When an ordered monolayer of the phosphonic acid C11H26NO3P (R-PO(OH)2 → RPO3H* + ½ H2, R = 11-aminoundecyl) on Ni(111) (clean surface) (4.81 molecules per nm², 1 per cell) is calculated with rev-vdW-DF2 (remark: this kind of calculation missed its lab check; such changes were mostly too negative), the change in work function on coating is -1.88 eV. When the ligand transfer F* + TiCl4 → Cl* + TiFCl3, which hands Cl to a top Ga atom (originally bonded to 5 F) on a-GaF₃ (1.39 nm² cell) is calculated with r2SCAN+rVV10 (remark: one site of one small amorphous model), the length of the new Cl-Ga bond in the product is 2.08 Å. We ran harmonic transition-state theory on r2SCAN+rVV10//rev-vdW-DF2 on the (CH₃)₃CN-elimination step of adsorbed Mo((CH₃)₃CN)2(N(CH₃)₂)2 on Mo(110) at an Zn areal density of 14.3 nm⁻², yielding Mo((CH₃)₃CN)(N(CH₃)₂)2* and (CH₃)₃CN* (1.75 nm² cell) (remark: the same calculation in rev-vdW-DF2 missed its lab check on clean surfaces' barriers; may be too fast, as any rise to the separated fragments isn't counted) and found that its log10 of the forward rate constant in s⁻¹ (200 °C) is -6.8, its log10 of the forward rate constant in s⁻¹ (300 °C) is -3.6, its log10 of the forward rate constant in s⁻¹ (400 °C) is -1.4 and its log10 of the reaction probability per collision from the gas (300 °C) is -11.4. When CH₃N(CH)CH₃* → N(CH₃)₂* + CH* on D0₂₃ ZrAl₃(110) (Al-terminated) is calculated with RPBE//rev-vdW-DF2, the activation barrier from the adsorbed reactant is 0.68 eV. We ran B3LYP-D4/C-PCM on Ge(OH)₃–SiH₃ + H2O (aqueous Ge–Si cleavage assisted by H₃PO₄, SiGe cluster model) (3 further explicit waters, etchant at 1 mol/L, direct path with no adduct) (remark: this method missed its lab check; ωB97M-V's barriers for Ge and SiGe are far above those from measured etch rates) and found that its Gibbs energy rise at 25 °C (between the two points that set ωB97M-V's barrier) is 188.0 kJ/mol. When an isolated Co adatom on Cu(100) with 25% Pd in the top layer is calculated with transition-state theory on r2SCAN+rVV10 (remark: not checked against measurements; the added element's arrangement is assumed), the rate per path of hopping in the easiest direction (25 °C) is 52 s⁻¹, the rate per path of hopping in the easiest direction (100 °C) is 8000 s⁻¹, the rate per path of hopping in the easiest direction (250 °C) is 2.5e+06 s⁻¹ and the rate per path of hopping in the easiest direction (400 °C) is 5.9e+07 s⁻¹. We ran LAK on r2SCAN geometries on an In atom (bonded to 6 O; 3.32 Å from the defect) at interstitial H (charge -1; as H on metal; nearest metals In at 1.8 Å, Zn at 2.0 Å, In at 2.6 Å, Ga at 3.0 Å and Ga at 3.2 Å) in In-Ga-Zn oxide (amorphous, 4:1:1 metal atomic ratio) (remark: such values missed their lab check, which had only other elements; a learned potential made the glass; usually not the lowest form at this charge) and found that its quadrupole coupling C_Q of ¹¹⁵In is -105 MHz. We ran PBEsol on cobalt in P6₃/mmc, hexagonal (in shear on (0001) along [1-100], other stresses relaxed) and found that its distance between the Co-Co neighbours that the load stretches most (at 10.5% shear strain) is 2.661 Å and its distance between the Co-Co neighbours that the load stretches most (at 14% shear strain) is 2.801 Å. When gaseous CH3CH2NH2 (10 Pa in 100 Pa of N2) is calculated with unimolecular rate theory on ωB97M-V//PBE0-D3(BJ) (remark: this method missed its lab check on main-group rates), the log10 of the total one-step unimolecular decomposition rate in s⁻¹ (100 °C) is -26.2, the log10 of the total one-step unimolecular decomposition rate in s⁻¹ (200 °C) is -17.8, the log10 of the total one-step unimolecular decomposition rate in s⁻¹ (300 °C) is -12.2, the log10 of the total one-step unimolecular decomposition rate in s⁻¹ (400 °C) is -8.0 and the temperature at which the total one-step unimolecular decomposition rate reaches 0.01 s⁻¹ is 625 °C. We ran HSE06 on interstitial gold in InAl₇N₈ in Cm, monoclinic (an ordered alloy) and found that its distance from the Au atom to its nearest neighbour, N (charge +1) is 1.99 Å and its distance from the Au atom to its nearest neighbour, N (charge -1) is 2.06 Å. When the reaction O-H* + SiF4 → O-SiF3* + HF (first ligand exchange) on (101)-oriented alpha-cristobalite SiO₂ with a silanol number of 4.9 OH/nm2 (all single silanols) (1.63 nm² cell) is calculated with rev-vdW-DF2//r2SCAN+rVV10 (remark: not checked against measurements), the adsorption energy before reaction (negative if bound) is -0.25 eV, the reaction energy (from the separated reactants to the separated products) is 0.14 eV, the reaction energy (from the separated reactants to the separated products, at the best site found) is 0.07 eV, the reaction energy (from the separated reactants to the adsorbed products, before desorption) is -0.20 eV and the desorption energy of the gaseous product is 0.34 eV. We ran rev-vdW-DF2 with HSE06 band edges on erbium incorporated on the boron sublattice in cubic boron arsenide (with the pure elements as reservoirs) (remark: not converged with the cell's size; the guest's 4f shell is frozen; not checked against measurements) and found that its formation energy with Fermi level in mid gap is 3.80 eV and its most stable charge with Fermi level in mid gap is 0.00 e. We ran PBEsol + harmonic transition-state theory on rescaled r2SCAN geometries and vibrations on Arᵢ migration in tungsten carbide in P-6m2, hexagonal (at rest Ar takes a site of C and pushes that atom out, in the fastest direction, nearly isotropic, under 1 bar of Ar, as if the solution stayed dilute and no compound formed) (remark: not checked against measurements; the small cell strains the interstitial, raising its energy; the small cell strains the saddle, raising its energy) and found that its log10 of the permeability in atoms/(m s) (100 °C) is -237.9, its log10 of the permeability in atoms/(m s) (400 °C) is -125.0 and its log10 of the permeability in atoms/(m s) (800 °C) is -72.6. We ran r2SCAN on HSE06 geometries on tungsten incorporated on the hafnium sublattice next to sulfur incorporated on the oxygen sublattice in monoclinic hafnium oxide in P2₁/c, monoclinic (charge 0, spin 1, on the O site with 3 Hf at a mean 2.08 Å, about C1 symmetry) and found that its net spin on all the Hf atoms is 0.10 electrons, its net spin on all the O atoms is 0.41 electrons, its net spin on all the S atoms is 0.06 electrons and its net spin on all the W atoms is 1.43 electrons. We ran r2SCAN ΔSCF on r2SCAN+rVV10 geometries on an O atom (in C4H10GaO3; bonded to H and O; donating an H bond to O) of the adsorbed product of the step O-GaEt2* + O3 → O-GaEt(CH2CH2-OOOH)* (earlier: GaEt3 binds at O-H and loses Et as C2H6) on hydroxyl-terminated beta-Ga₂O₃ (010) surface carrying 5.8 OH/nm² at terminal sites and 5.8 OH/nm² at bridging sites (coverage 0.73 per nm²) (remark: its lab check passed, but had no case like this; the product may have lower forms; less sure, as electrons probably drifted into a level that the hole pulls down) and found that its core-level O 1s binding energy (from the vacuum level of the adsorbate-free surface, calibrated to one measured line) is 538.39 eV, its core-level O 1s binding-energy shift (relative to the substrate's own line) is 2.65 eV and its final-state (screening) part of the O 1s shift (relative to the substrate's own line) is 0.93 eV. We ran r2SCAN on (10-10) cleavage through a layer of substitutional Ge on Al sites in aluminum nitride in P6₃mc, hexagonal (wurtzite structure, 1.62 Ge per nm² or 1 per 4 primitive cells of the plane, neutral cell, cut between atomic planes 1.79 Å apart, with Al and N outermost on both sides, with Ge in the crystal before cleaving) and found that its Bader charge of Ge is 1.48 e, its shortest Ge-N distance is 1.977 Å, its magnetic moment of Ge is 0.21 μB and its expansion normal to the sheet is 0.04 Å.